Calculated properties

nickel germanide in C2/m by r2SCAN meta-GGA → 3d-projected local density of states at the Fermi level per eV per nickel atom 0.38, 4s-projected local density of states at the Fermi level per eV per germanium atom 0.055, 4p-projected local density of states at the Fermi level per eV per germanium atom 0.22
Ba2In2Sn3 in C2/m by r2SCAN meta-GGA → 5d-projected local density of states at the Fermi level per eV per barium atom 0.40, 5s-projected local density of states at the Fermi level per eV per indium atom 0.089, 5p-projected local density of states at the Fermi level per eV per indium atom 0.22, 5s-projected local density of states at the Fermi level per eV per tin atom 0.051, 5p-projected local density of states at the Fermi level per eV per tin atom 0.35
AgTiTe3 in P21/m by r2SCAN+rVV10 → 4d-projected local density of states at the Fermi level per eV per silver atom 0.11, 3d-projected local density of states at the Fermi level per eV per titanium atom 0.36, 5s-projected local density of states at the Fermi level per eV per tellurium atom 0.008, 5p-projected local density of states at the Fermi level per eV per tellurium atom 0.39
Sr2Pt3AgBi4 in P-4m2 by r2SCAN+rVV10 → 4d-projected local density of states at the Fermi level per eV per strontium atom 0.23, 5d-projected local density of states at the Fermi level per eV per platinum atom 0.25, 4d-projected local density of states at the Fermi level per eV per silver atom 0.052, 6s-projected local density of states at the Fermi level per eV per bismuth atom 0.045, 6p-projected local density of states at the Fermi level per eV per bismuth atom 0.37
HfCu2Zn10 in Fmmm by r2SCAN meta-GGA → 5d-projected local density of states at the Fermi level per eV per hafnium atom 0.91, 3d-projected local density of states at the Fermi level per eV per copper atom 0.076, 3d-projected local density of states at the Fermi level per eV per zinc atom 0.007
VFe14Co in Cmmm by r2SCAN meta-GGA → 3d-projected local density of states at the Fermi level per eV per vanadium atom 0.28, 3d-projected local density of states at the Fermi level per eV per iron atom 0.51, 3d-projected local density of states at the Fermi level per eV per cobalt atom 0.20
Li6HgSn in R-3m by r2SCAN meta-GGA → 5d-projected local density of states at the Fermi level per eV per mercury atom 0.006, 5s-projected local density of states at the Fermi level per eV per tin atom 0.076, 5p-projected local density of states at the Fermi level per eV per tin atom 0.68
ZrV6Ga6 in Immm by r2SCAN meta-GGA → 4d-projected local density of states at the Fermi level per eV per zirconium atom 0.56, 3d-projected local density of states at the Fermi level per eV per vanadium atom 0.79, 4s-projected local density of states at the Fermi level per eV per gallium atom 0.020, 4p-projected local density of states at the Fermi level per eV per gallium atom 0.23
Eu2CdTl in Fm-3m by r2SCAN meta-GGA → 5d-projected local density of states at the Fermi level per eV per europium atom 0.48, 4f-projected local density of states at the Fermi level per eV per europium atom 0.37, 4d-projected local density of states at the Fermi level per eV per cadmium atom 0.009, 6s-projected local density of states at the Fermi level per eV per thallium atom 0.032, 6p-projected local density of states at the Fermi level per eV per thallium atom 0.92
Y2Ru2Zn3 in C2/m by r2SCAN meta-GGA → 4d-projected local density of states at the Fermi level per eV per yttrium atom 0.85, 4d-projected local density of states at the Fermi level per eV per ruthenium atom 0.83, 3d-projected local density of states at the Fermi level per eV per zinc atom 0.016
CuAu4Al in Cmmm by r2SCAN meta-GGA → 3d-projected local density of states at the Fermi level per eV per copper atom 0.094, 5d-projected local density of states at the Fermi level per eV per gold atom 0.098, 3p-projected local density of states at the Fermi level per eV per aluminum atom 0.41
Y2ScZr3N6 in C2/m by r2SCAN meta-GGA → 4d-projected local density of states at the Fermi level per eV per yttrium atom 0.27, 3d-projected local density of states at the Fermi level per eV per scandium atom 0.32, 4d-projected local density of states at the Fermi level per eV per zirconium atom 0.49, 2p-projected local density of states at the Fermi level per eV per nitrogen atom 0.086